Computed values

the aqueous cleavage of the Ge-O bond of Ge(OH)2F-OSiH3 (a cluster model of SiGe's oxide) by HF, 3 further explicit waters, etchant at 1 mol/L, associative path by PBE0-D3(BJ)/SMD//B3LYP-D4 (remark: this method missed its lab check; in ωB97M-V/SMD it lies below a neighboring minimum, so is no barrier from that side) => G(TS3, 2 H transfers) − ΣG(isolated reactants) at 25 °C 31.6 kJ/mol, free energy of the H-transfer transition state TS4 relative to the isolated reactants at 25 °C 30.8 kJ/mol
amorphous gallium-zinc oxide (2:1 Ga:Zn), Ga atom (with a share of the trapped electrons; neighbours O at 1.90, 1.98, 2.03 and 2.18 Å; nearest metal Ga at 2.53 Å; 1.55 Å from the defect) at an O vacancy holding one H (charge -1; as H on metal; the missing O was bonded to 3 Ga; nearest metals Ga at 1.4 Å, Ga at 1.6 Å, Ga at 2.2 Å, Ga at 3.4 Å and Zn at 3.4 Å) by LAK on r²SCAN geometries (remark: such values missed their lab check; a learned potential made the glass; metals trap two of the electrons, and in HSE06 such forms are almost never as stable as charge +1) => quadrupole interaction constant C_Q of the ⁷¹Ga nucleus -19.4 MHz, asymmetry η$_{Q}$ of the quadrupole coupling tensor 0.47
a single Mo adatom on Cu(111) by r²SCAN+rVV10 (remark: this method missed its lab check on metal adatoms) => energy of adsorption from the free atom (negative for stable adsorption) -2.536 eV
pristine C54 TiSi$_{2}$(001), C atom (bonded to H and 2 C) of intact adsorbed acetylacetone (enol), adsorbed at a surface density of 0.64 × 10¹⁴ per cm² by r²SCAN on r²SCAN+rVV10 geometries (remark: the thin slab distorts; the surface is metastable, as it has a lower form) => ground-state Bader charge of C 0.04 e, q$_{Bader}$(C) with the core hole (hole charge included) -1.25 e, Bader electron gain ΔN of the adsorbate in response to core ionization (overestimates the transferred charge) 0.54